Computed values

When an In atom (with a share of the trapped electrons; neighbours O at 2.10, 2.14, 2.17 and 2.38 Å; nearest metal In at 2.80 Å; 2.7 Å from the defect) at interstitial H (charge -1; as a hydroxyl; nearest metals Zn at 2.2 Å, Ga at 2.4 Å, Ga at 2.6 Å, In at 2.7 Å and Ga at 3.1 Å) in InGaZnO4 (amorphous) is calculated with DFT (r2SCAN) (remark: such values missed their lab check, which had only other elements; a learned potential made the glass; the structure isn't a minimum in HSE06; metals trap two of the electrons, and in HSE06 such forms are almost never as stable as charge +1; includes a lasting rearrangement of the glass), the ¹¹⁵In NMR quadrupolar coupling parameter C_Q is -263 MHz and the quadrupolar asymmetry parameter ηQ is 0.28.